Computed values

Formula  Space group  experiment  Functional  Shear modulus G [GPa]  Young modulus [GPa]
orthorhombic nickel arsenate  -  -  r2SCAN+U  76  196
CdVO3  Pnma  -  DFT (r2SCAN)  34  92
HT-clinoenstatite magnesium metasilicate  -  MgSiO3 (enstatite, orthorhombic pyroxene): shear modulus = 75.7 GPa (298 K, isotropic average); MgSiO3 (phase not stated): Young's modulus = 90 GPa (ceramic)  r2SCAN+rVV10  69  175
CuS2  Pnnm  -  r2SCAN+rVV10  38  99
KSrCl3  R-3  -  r2SCAN+rVV10  6  16
monoclinic Mg3(BO3)(OH)2F  No. 11  -  r2SCAN+rVV10  66  168
Fe2CoSn  F-43m  -  DFT (r2SCAN)  59  156
Fe2VGa  Fm-3m  -  DFT (r2SCAN)  97  242
hexagonal Ta4GaC3  No. 194  -  DFT (r2SCAN)  158.2  393
monoclinic Rb2TeSe4  No. 12  -  r2SCAN+rVV10  12  30
hexagonal K6MnS4  No. 186  -  DFT (r2SCAN)  12  32
scheelite SrWO4  I41/a  -  r2SCAN+U  36  92